Computed values

Formula & Case & Functional & Remark & Areal density of contacts from the film's Sc to the electrode's Ti [per nm²] & Shortest length of contacts from the film's Sc to the electrode's Ti [Å] & Mean length of contacts from the film's Sc to the electrode's Ti [Å] & Areal density of contacts from the film's Al to the electrode's Ti [per nm²] & Shortest length of contacts from the film's Al to the electrode's Ti [Å] & Mean length of contacts from the film's Al to the electrode's Ti [Å] \\
\hline
shorted thin-film capacitor of wurtzite-structured Al$_{0.67}$Sc$_{0.33}$N(0001) with Ti-terminated TiN(111) as top and bottom electrodes & 8 cation planes thick, ordered alloy with zigzag chains of the rarer cation, rock-salt TiN strained to fit the film, abrupt single-domain model, with Sc in place of all the outermost cations at its top interface, polarized away from the top interface, at the interface that the polarization points toward & r2SCAN+rVV10 & not checked against measurements; the electrode is strained by up to 5.6% & 25.3 & 2.77 & 3.69 & 21.7 & 3.01 & 3.03 \\